First-principles data

Sr2HgGe in P4/mmm, P4/mmm order with 67% unlike pairs by PBEsol+D3 (remark: doubtful: it includes the strain energy of another functional's geometry) => E − E(Fm-3m ordering) 51.87 meV per atom
K2ZrPoO6 in P4/mmm, P4/mmm order with 33% unlike pairs by TPSS (remark: doubtful: it includes the strain energy of another functional's geometry) => E − E(Fm-3m ordering) 57.61 meV per atom
barium ruthenium iron oxide Ba2RuFeO6 in P4/mmm, no. 123, P4/mmm configuration, 33% heteroatomic pairs by PET-OMat-S (machine-learned potential) => E − E(Fm-3m ordering) 45.69 meV per atom
barium yttrium gold oxide Ba2YAuO6 in P4/mmm, no. 123, P4/mmm configuration, 67% heteroatomic pairs by DFT-HSE06 (remark: doubtful: it includes the strain energy of another functional's geometry) => E − E(Fm-3m ordering) 112.2 meV per atom
barium cobalt osmium oxide Ba2CoOsO6 in P4/mmm, no. 123, P4/mmm configuration, 67% heteroatomic pairs by PET-OMat-S (machine-learned potential) => E − E(Fm-3m ordering) 51.80 meV per atom
PtNiAl2 intermetallic in P4/mmm, no. 123, P4/mmm configuration, 33% heteroatomic pairs by DFT-r2SCAN (remark: doubtful) => E − E(Fm-3m ordering) 28.55 meV per atom
magnesium tin fluoride MgSnF6 in P4/mmm, no. 123, P4/mmm configuration, 67% heteroatomic pairs by DFT-r2SCAN => E − E(Fm-3m ordering) 85.73 meV per atom
barium iridium scandium oxide Ba2IrScO6 in P4/mmm, no. 123, P4/mmm configuration, 67% heteroatomic pairs by MACE-MPA-0 (machine-learned potential) => E − E(Fm-3m ordering) 43.68 meV per atom
strontium titanium ruthenium oxide Sr2TiRuO6 in P4/mmm, no. 123, P4/mmm configuration, 67% heteroatomic pairs by mBEEF (remark: doubtful: it includes the strain energy of another functional's geometry) => E − E(Fm-3m ordering) 19.95 meV per atom
platinum copper antimonide Pt6CuSb in P4/mmm, no. 123, P4/mmm configuration, 67% heteroatomic pairs by DFT (LDA) (remark: doubtful: it includes the strain energy of another functional's geometry) => E − E(Fm-3m ordering) -12.76 meV per atom
CrPt6Cu intermetallic in P4/mmm, no. 123, P4/mmm configuration, 67% heteroatomic pairs by DFT-r2SCAN (remark: doubtful: it includes the strain energy of another functional's geometry) => E − E(Fm-3m ordering) -12.06 meV per atom
Ti2MoRh intermetallic in Pm-3m, no. 221 by DFT (LDA) (remark: doubtful: it includes the strain energy of another functional's geometry) => E − E(Fm-3m ordering) 6.344 meV per atom
lead hafnium titanium oxide Pb2HfTiO6 in P4/mmm, no. 123, P4/mmm configuration, 33% heteroatomic pairs by DFT-HSE06 => E − E(Fm-3m ordering) 16.52 meV per atom
cadmium hafnium fluoride CdHfF6 in P4/mmm, no. 123, P4/mmm configuration, 33% heteroatomic pairs by PET-OMAD-S (machine-learned potential) => E − E(Fm-3m ordering) 248.1 meV per atom
vanadium molybdenum fluoride VMoF6 in P4/mmm, no. 123, P4/mmm configuration, 67% heteroatomic pairs by N12 (remark: doubtful: it includes the strain energy of another functional's geometry) => E − E(Fm-3m ordering) 60.28 meV per atom
NaMoIn2F6 in P4/mmm, P4/mmm order with 33% unlike pairs by TPSSh (remark: doubtful: it includes the strain energy of another functional's geometry) => E − E(Fm-3m ordering) 68.03 meV per atom